First-principles data

Crystal; Symmetry; System; Method; Remark; Result
H-covered GaN(0001); -; reaction GaCl(g) + H* → GaHCl* (insertion in a surface bond) at a surface Ga atom, H on three top atoms in four, 1.05 nm² cell; RPBE//r2SCAN+rVV10; not checked against measurements; "energy barrier measured from the adsorbed state 1.69 eV; ΔETS with reactants at infinite separation as reference 0.81 eV; Ea,rev 1.49 eV"
InSb; -; Zr at the In position; r2SCAN+rVV10 with HSE06 band edges + a hydrogenic model with r2SCAN's band mass; "an unsure finite-size correction; spin-orbit coupling matters here, and is left out; less sure for a partly filled d or f shell; this method missed its lab check"; "donor level (+1/0) above Ev 0.36 eV; donor level (+1/0) below Ec 0.00 eV"
the aqueous cleavage of the Si-H bond of Si-H on the dimer of a nine-atom cage cut from Si(100) and capped with H (a cluster model of silicon) by HF2⁻; -; 3 further explicit waters, etchant at 1 mol/L, associative path; B3LYP-D4/C-PCM; this method missed its lab check; Gibbs free energy at 25 °C of the upper point relative to the lower point (points taken from the ωB97M-V barrier) 130.5 kJ/mol
HfO2:Gd,Ta (6.25 and 6.25 cat%, respectively) in the monoclinic P21/c phase; -; zero stress, one Hf28Gd2Ta2O64 special quasirandom structure (SQS); DFT (r2SCAN); not checked against measurements; orientationally averaged ε∞ 4.59
second transition state in the aqueous cleavage of the Si-Si bond of Si(SiH3)F2-SiH3 (a cluster model of silicon) by OH⁻ with N(CH3)4⁺; -; "3 further explicit waters, etchant at 1 mol/L, its parts already together, associative path; at this point: Si-Si breaks and H transfer"; B3LYP-D4/C-PCM; -; "Si-Si bond distance (bond to the leaving group) 3.474 Å; imaginary-mode frequency νi (magnitude) 70 cm-1"
the gas-phase protolysis SiHCl3 + HI → SiHCl2I + HCl; -; -; CCSD(T)//ωB97X-D3(BJ); "the same calculation in ωB97M-V missed its lab check on activation energies; its basis overbinds saddles with such heavy atoms, so the barrier is probably too low"; singlet TS enthalpy relative to isolated reactants (T = 298 K) 171.5 kJ/mol
amorphous In-Ga oxide (In:Ga = 1:1); -; "O atom (bonded to 1 In and 3 Ga; to 3 Ga without the defect; 3.34 Å from the defect) at an O vacancy holding one H (charge -1; as H on metal; the missing O was bonded to 1 In and 2 Ga; nearest metals In at 1.5 Å, Ga at 1.7 Å, Ga at 2.7 Å, Ga at 3.5 Å and In at 3.7 Å)"; DFT (r2SCAN); "not checked against measurements; a learned potential made the glass; metals trap two of the electrons, and in HSE06 such forms are almost never as stable as charge +1; without the cell's charged background, about 0.2 eV higher per unit of positive charge; with the core hole its sign may differ"; "O 1s XPS binding energy shift (initial-state approximation) referenced to the mean of all O sites in the defect-free film -0.13 eV; initial-state O 1s core-level shift (CLS) from the same atom's binding energy in the pristine structure -0.50 eV"
Ru; P63/mmc; solute Mo on the (0001) surface, unreconstructed, with the B step (close-packed, with a triangular microfacet), on the vicinal (01-19) surface with terraces 10.5 Å wide on average, between A and B steps in turn, one Mo per 8.1 Å of step, with Mo in place of a top-layer Ru atom in the terrace's middle; DFT-PBEsol; converged only to about 0.04 eV; ΔΦ relative to the clean surface -0.01 eV